Si2N2O in Cmc2_1, C atom occupying a N lattice site next to a C atom occupying a N lattice site, charge -1, spin 1/2, about C1 symmetry, nucleus: N with 3 Si at 1.71 to 1.75 Å, 5.53 Å from the atom with the most spin | PBEsol on HSE06 geometries | ¹⁴N isotropic hyperfine coupling constant: 6.12 MHz | ¹⁴N anisotropic hyperfine constant b (A∥ = a + 2b): 0.90 MHz | ¹⁴N nuclear quadrupole coupling constant: -2.09 MHz | ∫(ρ↑ − ρ↓) dV over the atom's Voronoi cell: 0.018 electrons
SiHI2 adsorbed on Ru/Si-terminated CsCl-type RuSi(110) precovered with 2.1 tmm per nm², 0.97 nm² cell, tmm: trimethylenemethane | rev-vdW-DF2 | smallest bond length between Si of the adsorbate and Ru of the surface: 2.32 Å | smallest bond length between I of the adsorbate and Ru of the surface: 2.78 Å | longest I–Si bond in the adsorbed species: 2.69 Å | d(Si–H) in the adsorbate: 1.50 Å
m-HfO2, Nb atom occupying a Hf lattice site next to a Sc atom occupying a Hf lattice site, charge +1, spin 1/2, about C1 symmetry, nucleus: Sc with 7 O at 2.12 to 2.28 Å, part of the defect, 2.19 Å from the atom with the most spin | r2SCAN on HSE06 geometries (remark: not checked against measurements) | C_Q(⁴⁵Sc): 13.3 MHz
transition state in the aqueous cleavage of the Si-O bond of Si(C(CH3)3)(CH3)2-OSiH3 (a cluster model of a silylated oxide or low-k film) by acid hydrolysis with H3O⁺, 3 further explicit waters, etchant at 1 mol/L, direct path with no adduct; at this point: Si-O forms, Si-O breaks and H transfer | ωB97M-V/SMD//B3LYP-D4 | Wiberg bond index of the Si–O bond to the leaving group: 0.43 | intrinsic atomic orbital (IAO) charge on the Si center: 1.46 e | IAO charge on the leaving O: -0.84 e | Wiberg bond index (WBI) for the incipient Si–O bond: 0.21